formula; space group; theory; result
Hf2GeSi; Amm2; r2SCAN; "interband ε2 (0.5 eV) 63; interband ε2 (0.75 eV) 50; interband ε2 (1 eV) 37; interband ε2 (1.25 eV) 29; interband ε2 (1.5 eV) 22; interband ε2 (2 eV) 18"
SrCaZnSbAs; Cmc21; r2SCAN+rVV10 shifted to the HSE06 gap; "theoretical onset above band gap 1.13 eV; onset of direct absorption at 10 per μm 2.25 eV; direct absorption at 589 nm 5.7 per μm; efficiency of an ideal solar cell 0.5 μm thick by direct absorption 7.5 %"